Calculated properties

a-HfO2:OH (6.7 per nm²) with Mo(cht)(CO)2* from the Mo(cht)(CO)3 → Mo(cht)(CO)2* + CO step, reaction Mo(cht)(CO)2* + H2 → Mo(cht)(CO)(H2)* + CO (with further changes of bonds), 1.19 nm² cell, gas at 10 Pa by transition-state theory on ωB97M-V//r2SCAN+rVV10 (remark: not checked against measurements; a higher saddle may lie on the way; a lower path may exist; one patch of a glass that a learned potential made; other bonds change too; the precursor's own reaction is doubtful; the reference surface relaxed to a lower form; the surface rearranged as it relaxed; with estimated vibrations) → base-10 logarithm of the per-site net rate in s⁻¹ at 150 °C, assuming no competing reactions -23.9, base-10 logarithm of the per-site net rate in s⁻¹ at 250 °C, assuming no competing reactions -18.8, base-10 logarithm of the per-site net rate in s⁻¹ at 350 °C, assuming no competing reactions -15.2, base-10 logarithm of the per-site net rate in s⁻¹ at 450 °C, assuming no competing reactions -12.7
bare W(110), dimethylbis(methylcyclopentadienyl)hafnium adsorbed on a full inhibitor layer of butanethiol (bound by BuSH → C4H9S* + ½ H2; 6.1 per nm²), less one molecule per cell,, 1.48 nm² cell by rev-vdW-DF2//r2SCAN+rVV10 (remark: not checked against measurements; the reference layer relaxed to a lower form) → energy change on adsorption of the intact molecule (negative if bound) -0.58 eV
TiN(111) with a full monolayer of O at the next-layer N lattice sites and 1/3 ML H bonded to O, reaction Mo(PhEt)2 → MoC8H10(H)* + C8H10* (addition of the surface's O-H to its PhEt ligand and its Mo, with what it took from the surface in brackets, in which further bonds part too; Mo(PhEt)2 = bis(ethylbenzene)molybdenum), 1.62 nm² cell, gas at 10 Pa by transition-state theory on optB88-vdW//r2SCAN+rVV10 (remark: r2SCAN+rVV10 missed its lab check on sticking probabilities; other bonds change too) → base-10 logarithm of the per-site net rate in s⁻¹ at 150 °C, assuming no competing reactions -8.6, base-10 logarithm of the per-site net rate in s⁻¹ at 250 °C, assuming no competing reactions -5.5, base-10 logarithm of the per-site net rate in s⁻¹ at 350 °C, assuming no competing reactions -4.8, base-10 logarithm of the per-site net rate in s⁻¹ at 450 °C, assuming no competing reactions -4.2
a-SiO2 (4.1 OH/nm²), reaction [C4H9O3P]H* + Hf(MeCp)2Me(OMe) → [C4H9O3P]Hf(MeCp)2(OMe)* + CH4 (Hf(MeCp)2Me(OMe) = methoxo(methyl)bis(methylcyclopentadienyl)hafnium) at a full inhibitor layer of butylphosphonic acid (bound by BuPO3H2 + OH* → PC4H10O3* + H2O; 3.4 per nm²), 1.45 nm² cell, gas at 10 Pa by transition-state theory on optB88-vdW//r2SCAN+rVV10 (remark: not checked against measurements; from a constrained structure, not a true saddle; one patch of a glass that a learned potential made; the slab has a lower form; the top may be a constrained point on the way into the layer; with estimated vibrations) → decadic logarithm of the rate coefficient in s⁻¹ for reaction out of the adsorbed state at 250 °C -2.1, base-10 logarithm of the reactive sticking coefficient, 250 °C -9.9